wurtzite aluminum nitride (P6_3mc, #186), N_{i}–B_{Al}, charge +3, Cs symmetry, local vibrational mode: the 4th highest of 5
functional: r2SCAN
remark: the structure may be metastable in r2SCAN
harmonic frequency: 1017 1/cm
harmonic frequency ω with nitrogen-15 substituted for the defect's nitrogen-14 atom: 1014 1/cm
harmonic local-mode frequency with boron-10 substituted for the defect's boron-11 atom: 1035 1/cm

bare monoclinic HfO2(-111), etch step *HfF + HF(g) → *HfF-F + H (on 1 O), where F is shared with Hf (HF splitting its H-F bond; once the site has reacted with 1 HF), 1.31 nm² cell
functional: ωB97M-V//r2SCAN+rVV10
remark: not checked against measurements
initial-state adsorption energy E_ads (negative values indicate binding): -1.21 eV
reaction energy ΔE_r from the isolated reactants to the product: -1.46 eV

the reaction SiH2Cl2* → SiH2Cl* + Cl* on Si-terminated CoSi2(111) precovered with 3.4 (EtCp) per nm², 1.49 nm² cell
functional: harmonic transition-state theory on RPBE//rev-vdW-DF2
remark: the layer has a lower arrangement that the search missed; only an estimate, as no saddle converged; the reactant is unbound in this method, so this means little
log₁₀ of the forward rate constant k_f (s⁻¹) at 200 °C: -14.4
log₁₀ of the forward rate constant k_f (s⁻¹) at 300 °C: -9.6
log₁₀ of the forward rate constant k_f (s⁻¹) at 400 °C: -6.2

Si(110)/SiO2/HfO2 stack, Hf atom (bonded to 7 O at 2.04 to 2.67 Å; 3.4 Å from the defect's centre; 2.3 Å into the amorphous HfO2 from the SiO2/HfO2 interface nearest the channel's upper face) at an O vacancy (charge +2; 3.5 Å into the amorphous HfO2 from the SiO2/HfO2 interface nearest the channel's upper face) in a stack
functional: HSE06 ΔSCF
remark: atoms' shifts narrowly missed their lab check; one small model of the interface; includes a wider rearrangement of the stack; atoms move off their sites; the defect has rebonded away from its first site; a final state kept from drawing electrons into an empty level; the frozen core made Hf's shifts 21% too large in test molecules
hafnium 4f binding energy minus its average over the interior of the amorphous HfO2 lacking the defect: 1.33 eV

fluorinated monoclinic ZrO2(-111), with 18.0 F per nm², band of the antisymmetric Zr-F stretch of F bonded to three Zr (mixed with the Zr-F stretch of F bonded to two Zr; one mode per cell), cell area 1.3 nm²
functional: PBEsol
remark: not checked against measurements
infrared intensity per cell for polarization perpendicular to the surface: 4.7 km/mol

GeSe in the amorphous state, reaction Ge-Ge + H2 → Ge-H + H-Ge of one molecule with one Ge-Ge bond, averaged over 3 representative bonds
functional: r2SCAN+rVV10
remark: barely checked against measurements; a learned potential made the glass; probably about 0.2 eV too low, to judge by coupled cluster on molecules; many such bonds gave no path; a higher saddle may lie on the way; at some sites it includes a lasting rearrangement of the glass
transition state energy E_TS (referenced to the free gas and pristine glass): 1.37 eV

amorphous Ga-Zn oxide (Ga:Zn = 2:1), Ga atom (with a share of the trapped electrons; neighbours O at 1.89, 1.95 and 1.98 Å; nearest metal Ga at 2.64 Å; 1.38 Å from the defect) at an O vacancy (charge 0; the missing O was bonded to 3 Ga; nearest metals Ga at 1.4 Å, Ga at 1.5 Å, Ga at 2.8 Å, Ga at 3.4 Å and Ga at 3.6 Å)
functional: r2SCAN
remark: a learned potential made the glass; includes a lasting rearrangement of the glass
change in s-orbital occupation in the atomic sphere relative to the same atom in the defect-free structure: 0.11

H2O2-mediated Sn–O bond scission in the SnO2 model cluster Sn(OH)3-OSn(OH)3 in water without cleavage of the etchant's O–O bond, extra explicit waters: 3, etchant: 1 M, path: new group binds to the metal first
functional: ωB97M-V/SMD//B3LYP-D4
remark: this method missed its lab check; no saddle was found, so a constrained structure stands in for it; includes the metal's uptake of water; the metal may hold too few waters; forms with a further bridge, which can be much lower, were left out
ΔE‡_el (separated reactants → TS1, Sn-O bond formation): -134.0 kJ mol⁻¹

gas-phase ligand-exchange reaction SiCl3CH3 + Al(CH3)3 → SiCl2(CH3)2 + Al(CH3)2Cl
functional: transition-state theory with Eckart tunneling on PBE0-D3(BJ)//ωB97X-D3(BJ)
remark: not checked against measurements
decadic logarithm of the reaction rate constant in cm³ per molecule per second at 100 °C in the high-pressure limit: -25.8
decadic logarithm of the reaction rate constant in cm³ per molecule per second at 200 °C in the high-pressure limit: -23.7
decadic logarithm of the reaction rate constant in cm³ per molecule per second at 300 °C in the high-pressure limit: -22.2
decadic logarithm of the reaction rate constant in cm³ per molecule per second at 400 °C in the high-pressure limit: -21.1

reaction Al(CH3CH(CH2)CH3)(EtCp)* → Al(EtCp)* + CH3CH(CH2)CH3* on Al-terminated NiAl(100)
functional: optB88-vdW//rev-vdW-DF2
remark: the same calculation in rev-vdW-DF2 missed its lab check; an adsorbate's ring lies on the surface, and has nearly left its metal
E_a from the adsorbed reactant: 0.70 eV

quartz (silica) (P3_221, #154), Zr_{Si}–S_{O}, charge +1, spin 1/2, about C1 symmetry, nucleus: Si with 3 O at 1.60 Å and 1 S at 2.13 Å, 2.13 Å from the atom with the most spin
functional: HSE06
remark: the isotropic part lacks core polarization
smallest-magnitude principal value of the ²⁹Si hyperfine tensor: 25.6 MHz
intermediate-magnitude principal value of the ²⁹Si hyperfine tensor: 26.3 MHz
largest-magnitude principal component of A(²⁹Si): 27.6 MHz

reaction SnCl2 + CH3CH(CH3)OH → Sn(CH3CH(CH3)O)Cl + HCl in the gas phase
functional: collision-limit rate theory on PBE0-D3(BJ)//ωB97X-D3(BJ)
remark: the same calculation in ωB97M-V missed its lab check on rates; no saddle was found, and the real rate may be far lower
log10 of the upper-bound bimolecular rate constant in cm³/(molecule·s) at 100 °C (high-pressure limit): -18.2
log10 of the upper-bound bimolecular rate constant in cm³/(molecule·s) at 200 °C (high-pressure limit): -16.7
log10 of the upper-bound bimolecular rate constant in cm³/(molecule·s) at 300 °C (high-pressure limit): -15.7
log10 of the upper-bound bimolecular rate constant in cm³/(molecule·s) at 400 °C (high-pressure limit): -15.0

bare diamond(100), with symmetric dimers (2×1), surface C atom (bonded to 3 C, and to C of the adsorbate; 0.1 Å above the adsorbate-free surface's top heavy atom) beside intact adsorbed acetic acid, coverage 0.99 per nm²
functional: r2SCAN ΔSCF on r2SCAN+rVV10 geometries
remark: a lower magnetic state wasn't used; at best metastable, as a reacted form is lower
C 1s BE (vs. E_vac of the adsorbate-free surface, one-point calibration to experiment): 290.34 eV
ΔE_B(C 1s) relative to the substrate line: -0.62 eV
C 1s BE shift from the substrate line (initial-state part only): -0.63 eV
screening component of the substrate-referenced carbon 1s binding-energy shift: 0.01 eV

Al(CH3CH(CH2)CH3)Cp adsorbed on Al/Cu-terminated θ-CuAl2(101)
functional: RPBE//rev-vdW-DF2
remark: the same calculation in rev-vdW-DF2 missed its lab check
formation energy, ΔE_form, using solid Al, CH4 gas and H2 gas as references: 9.75 eV

inward diffusion of H at the TiN(100) surface, most weakly bound atom of a 9.8 atoms/nm² H adlayer (7 per cell), the rest remaining adsorbed, from its most stable subsurface site within 2.15 Å of the surface to its most stable site at a depth of 2.15–4.3 Å
functional: r2SCAN+rVV10 on rescaled rev-vdW-DF2 geometries
remark: not checked against measurements; metastable, as a structure with two adatoms bonded lies lower; not the effective barrier, as the route passes a lower minimum that would trap the atom
saddle-point energy relative to the initial site, ZPE not included: 1.62 eV

H2O* decomposition to OH* + H* over Ir(211) in the presence of coadsorbed ethylcyclopentadienyl (EtCp) at 1.6 nm⁻², surface cell area 1.82 nm²
functional: rev-vdW-DF2
remark: this method missed its lab check on clean surfaces' barriers; any barrier to entering the layer is left out
TS energy vs. gas-phase reactant: -0.13 eV

Ge(100)-(2×1), with one OH and one H on each dimer, and every OH on the same side of the row, Cl atom (in Cl3Si; bonded to Si; one of 3 alike) of the adsorbed product of the step O-H* + SiCl4 → O-SiCl3* + HCl, coverage 0.78 per nm²
functional: PBEsol ΔSCF on r2SCAN+rVV10 geometries
remark: not checked against measurements; the product may have lower forms
Cl 2p3/2 binding energy shift relative to Cl bonded to Si in gas-phase SiCl4: -1.71 eV

4H-silicon carbide, F_{C}–C_{Si}, 4H polytype, charge 0, spin 1/2, on the hexagonal site of Si and the quasi-cubic site of C, about Cs symmetry, nucleus: Si with 4 C at 1.87 to 2.00 Å, 3.22 Å from the atom with the most spin
functional: HSE06
remark: the isotropic part lacks core polarization
smallest-magnitude principal value of the ²⁹Si hyperfine tensor: -65.8 MHz
intermediate-magnitude principal value of the ²⁹Si hyperfine tensor: -66.2 MHz
largest-magnitude principal component of A(²⁹Si): -88.2 MHz

TiN(111)/orthorhombic Hf0.5Zr0.5O2/TiN(111) stack with 5.6 additional O atoms per nm², Zr atom (bonded to 8 O at 2.01 to 2.44 Å; bonded to the added O; 2.8 Å into the orthorhombic Hf0.5Zr0.5O2 from the electrode's outer plane that the polarization points away from) at interstitial O (1.5 Å into the orthorhombic Hf0.5Zr0.5O2 from the electrode's outer plane that the polarization points away from) in a stack
functional: PBEsol ΔSCF on r2SCAN geometries
remark: atoms' shifts narrowly missed their lab check; one small model of the interface; the oxide has a head-to-head domain wall; includes a wider rearrangement of the stack; atoms move off their sites; without the defect, a final state screened by an electron from the metal, up to 1 eV under the poorly screened one; a final state screened by an electron from the metal, up to 1 eV under the poorly screened one
defect-induced shift in the Zr 3d binding energy of the same atom: -0.21 eV
initial-state term of ΔE_B(Zr 3d) relative to the same atom in the defect-free model: -0.41 eV
Zr 3d chemical shift due to final-state effects, relative to the same atom in the defect-free system: 0.20 eV

amorphous Ni50Zr50 with one Zr atom replaced by Hf, sample mean, one value per site
functional: r2SCAN
remark: not checked against measurements; a learned potential made the glass; only 2 sites gave a value; sites were chosen for an easy hop of the host's atom
dopant–vacancy pair binding energy, adjacent Zr vacancy, positive if attractive: -0.06 eV
activation barrier for a jump into an adjacent vacant Zr site: 0.20 eV

wurtzite gallium nitride (P6_3mc, #186), Be_{Ga}–Al_{Ga}, charge 0, spin 1/2, about Cs symmetry, nucleus: Al with 4 N at 1.88 to 1.90 Å, part of the defect, 1.89 Å from the atom with the most spin
functional: DD-PBE0 on HSE06 geometries
²⁷Al C_Q: 4.43 MHz
N↑ − N↓ in the atom's Voronoi cell: -0.001 electrons

adsorbed (CH3)2NNH2 on Ru(0001) bearing 1.3 preadsorbed 1,1,1,5,5,5-hexafluoroacetylacetonate (hfac) groups per nm², 1.59 nm² cell, hfac: hexafluoroacetylacetonate
functional: r2SCAN+rVV10//rev-vdW-DF2
remark: the same calculation in rev-vdW-DF2 missed its lab check on clean surfaces; the clean surface's cell may differ in width
weakening of adsorption relative to the clean surface (positive if weaker): -0.66 eV

TaN (P-6m2), I migration by the interstitial mechanism, at rest I takes a site of N and pushes that atom out, in the fastest direction, within the (001) plane
functional: r2SCAN + harmonic transition-state theory
remark: not checked against measurements; the small cell strains the interstitial, raising its energy; the small cell strains the saddle, raising its energy; one saddle of the network is mostly a move of host atoms, with an assumed prefactor; a lower path may have been missed; most of the impurity would be trapped at vacancies, so a measured diffusivity would be lower
log₁₀[D(100 °C)/(m² s⁻¹)]: -86.1
log₁₀[D(400 °C)/(m² s⁻¹)]: -50.7
log₁₀[D(800 °C)/(m² s⁻¹)]: -34.4
Arrhenius activation energy E_a of diffusion at 400 °C: 5.87 eV
log10 of the diffusion pre-exponential factor D_0 (m²/s) at 400 °C: -6.8

O2* → 2 O* on Rh(111) with 1.9 nm⁻² of preadsorbed MeCp, surface cell area 1.57 nm²
functional: RPBE//rev-vdW-DF2
remark: the clean surface's value is doubtful; the clean surface's cell may differ in width
transition-state destabilization relative to the clean surface, both energies referenced to the gas (positive = less stable): -0.13 eV

clean Co(0001) surface, Mo atom (bonded to 8 C, and to 4 Co of the surface) of intact adsorbed Mo(C6H6)2, surface coverage 1.19 nm⁻²
functional: RPBE ΔSCF on r2SCAN+rVV10 geometries
remark: its lab check passed, but had no case like this; partly dissociated, with a bond stretched by over 18%; its calibration, in a metal, may not carry over; about the mean of a spin-split line; less sure for a transition metal in a compound
Mo 3d5/2 core-level binding energy (CLBE, Fermi-level reference, aligned to one measured peak): 227.77 eV

interstitial Ir in amorphous La2Hf2O7, in the +2 charge state, mean over the most stable site of each cell
functional: r2SCAN
remark: this method missed its lab check; a learned potential made the glass
shortest interatomic distance from Ir: 1.98 Å

bilayer of H-MoSeTe (Te-Mo-Se from the bottom) on H-MoSeTe (Se-Mo-Te from the bottom) in AbA BcB stacking, stacking listed bottom to top, anions in uppercase
functional: LDA
remark: not checked against measurements
interlayer gap Δz between the interfacial atomic planes: 3.455 Å
electrostatic potential jump from the vacuum below to the vacuum above: -37.9 mV
interlayer shear mode of rigid layers: 17.3 1/cm
rigid-layer breathing mode frequency: 25.5 1/cm
valence-band splitting Δ_v(K) between the two highest bands: 58 meV
⟨φ⟩_top − ⟨φ⟩_bottom (layer averages of the electrostatic potential at the atoms): -32.4 mV

non-crystalline In-Zn oxide of metal composition In:Zn = 1:3, Zn atom (bonded to 4 O; 2.47 Å from the defect) at interstitial H (charge +1; as a hydroxyl; nearest metals Zn at 2.4 Å, Zn at 2.4 Å, Zn at 2.5 Å, Zn at 2.5 Å and In at 3.0 Å)
functional: r2SCAN
remark: not checked against measurements; a learned potential made the glass; includes a lasting rearrangement of the glass; without the cell's charged background, about 0.2 eV higher per unit of positive charge; with the core hole its sign may differ
Zn 1s BE shift (initial state only) vs. mean Zn BE of the defect-free film: 0.03 eV
ΔE_B(Zn 1s, initial state) with respect to the same site in the defect-free cell: 0.03 eV

isolated Ga adatom on Ti(0001)
functional: transition-state theory on PBEsol
remark: the same calculation in r2SCAN+rVV10 missed its lab check on barriers; the program warned about an electronic state; only a scale, as the barrier is under 3 kT
hop frequency per pathway in the easiest direction at 100 °C: 2.2e+11 s⁻¹
hop frequency per pathway in the easiest direction at 250 °C: 4.7e+11 s⁻¹
hop frequency per pathway in the easiest direction at 400 °C: 7.1e+11 s⁻¹

cubic PtAl2 (platinum dialuminide) (Fm-3m, #225), cubic fluorite, shear plane (001), shear direction [110], all other σ_ij = 0
functional: RPBE
remark: the same calculation in r2SCAN missed its lab check; in r2SCAN an instability sets in before the peak; the crystal gives way abruptly
ideal shear strength (ISS) taken as the first peak in true stress: 10.6 GPa

hydrogen-terminated InN(000-1) surface, reaction GaCl(g) + H* → GaHCl* (insertion in a surface bond) at a surface N atom, H-covered to 0.75 monolayer, 1.30 nm² periodic surface cell
functional: r2SCAN+rVV10
change in activation energy on including ZPE, with the adsorbed state as the initial state: -0.17 eV
zero-point correction to E_TS, with the separated reactants as the zero of energy: -0.14 eV
zero-point energy correction to the adsorption energy before reaction: 0.02 eV
ZPE correction to the reaction energy, separated reactants → product: -0.08 eV

Ce in place of Hf at the 180° domain wall on (010) in polar orthorhombic (Pca21) Hf0.5Zr0.5O2, with the tetragonal pattern kept and the polar layers in register, cations ordered in planes that alternate along c, charge 0, defect at (0, 0, 0) of the non-polar parent's cell, one defect per 53 Å² of wall
functional: PBEsol on r2SCAN+rVV10 geometries
remark: not checked against measurements
absolute domain-to-domain energy difference of the defect: 0.000 eV